Computed values

PBEsol+U run on CsCrSb2S7 (space group C2), spins parallel finished: largest on-site spin moment = 2.878 μ_B
DFT-PBEsol run on CoPd4Ni2Fe (space group P4mm) finished: average volume per atom = 12.8 Å³/atom
DFT-PBEsol run on Ba2FeCu3Ga10 (space group Cm) finished: average volume per atom = 18.1 Å³/atom
DFT-PBEsol run on In2Bi (space group Fm-3m) (remark: doubtful: differences from other cells or methods may come from unequal k-meshes, smearings or other settings) finished: lowest zone-center optical phonon frequency (negative if imaginary) = 79.81 cm⁻¹
DFT-HSE06 run on Sr2AgBi (space group P4/mmm), started as P4/mmm (form 1) finished: DOS within ~0.2 eV of EF = 0.385 states/eV per atom, Fermi velocity averaged over the Fermi surface = 8.724 10⁵ m/s
DFT-HSE06 run on AgAlSiS4 (space group I-4) finished: calculated band-gap energy = 4.07 eV
DFT-r2SCAN run on Ti2InN (space group P6_3/mmc), (0001) plane strained biaxially by +1.5% finished: DOS within ~0.2 eV of EF = 0.612 states/eV per atom, total energy per atom referenced to zero strain = 4.197 meV per atom, average in-plane stress (σxx + σyy)/2 (tensile > 0) = 2.833 GPa
MACE-MPA-0 (machine-learned potential) run on CoInCu4 (space group Pm) finished: bulk elastic modulus = 119 GPa